Calculated properties

We ran GGA-PBEsol on the (110) thortveitite-type cadmium diarsenate surface (16.7 Å film) and found that its ionization energy is 7.29 eV. We ran GGA-PBEsol on the (010) monoclinic AlGaO₃ surface (Cc, no. 9) (8.4 Å film) and found that its ionization energy is 7.17 eV. When the (110) face of indium monophosphide (InP) (8.3 Å film) is calculated with r²SCAN, the ionization energy is 5.46 eV. As measured, it has an ionisation energy of 5.77 eV (single crystal, (110) face, 1x1 surface). We ran HSE06 on the (112̄0) trigonal ordered Cd₀.₅Hg₀.₅Se surface (P3m1, no. 156) (8.8 Å film) and found that its ionization energy is 6.22 eV. We ran r²SCAN on a freestanding sheet of moly disulfide (MoS₂) and found that its ionization energy is 6.09 eV. We ran PBE+D3(BJ) on the (100) tetragonal AlIn₂Sb₃ surface (I4̄m2, no. 119) (9.1 Å film) and found that its ionization energy is 4.50 eV. When the (100) tetragonal GeTeTh surface (I4/mmm, no. 139) (4.2 Å film) is calculated with r²SCAN, the ionization energy is 4.95 eV. We ran revPBE on a sheet of MoSTe (remark: doubtful) and found that its ionization energy is 4.32 eV.